(110) Rb2AgRhCl6 surface in Fm-3m, 14.0 Å thick film | DFT-HSE06 | electron affinity 5.24 eV
Ru4Al7Sb in P-1, far pair | DFT (LDA) (remark: doubtful: it includes the strain energy of another functional's geometry) | interaction energy of the pair (negative for attraction) -0.734 eV
Pb3Sn2SeTe4 in I4/mmm | DFT-PBEsol | shear modulus (Hill average) 26.67 GPa | Young's modulus (Hill average) 67.13 GPa | elastic constant C11 80.40 GPa | elastic constant C12 51.70 GPa | elastic constant C13 5.92 GPa | elastic constant C33 129.0 GPa
Sc2NiCu6 in C2/m | MACE-MPA-0 (machine-learned potential) | volume 13.9 Å³/atom
SiSe2 in P21/c, Bi substituting for Se (site 2 of 4), 1 in 16 | optB86b-vdW | net spin moment of the cell 1 μB | largest spin moment on one atom 0.474 μB
ZrTi5Ge3 in Amm2 | SevenNet-l3i5 (machine-learned potential) | shear modulus (Hill average) 37.89 GPa | Young's modulus (Hill average) 103.0 GPa | highest zone-centre vibration of the computed cell 290.2 cm⁻¹ | energy of mixing from Zr2Ge and Ti2Ge in the P-62m structure 52.61 meV/atom | Poisson's ratio (Hill average) 0.359 | longitudinal speed of sound in a polycrystal 5.414 km/s
Mg3ZrCu8 in P3m1 | DFT-r2SCAN | lattice constant a 4.944 Å | lattice constant c 8.032 Å
(110) NbV4Fe5 surface in P4/mmm, 4.0 Å thick film | WC (remark: doubtful) | work function 4.12 eV
TaNbNi2Al4 in Cm | DFT-r2SCAN | volume 14.5 Å³/atom
(001) CaMgS2 surface in Cmcm, 16.4 Å thick film | DFT-PBEsol | surface energy 0.36 J/m2
sulvanite-type Cu3VSe4, substitutional Zn on the Cu site, 1 of 12 replaced | DFT (LDA) (remark: doubtful) | net spin moment of the cell 0.000 μB | largest spin moment on one atom 0.000 μB
NpAl4 in C2/c, Ni substituting for Al (12-fold site), 1 in 24 | MACE-MPA-0 (machine-learned potential) (remark: not the ground state) | substitution energy 0.42 eV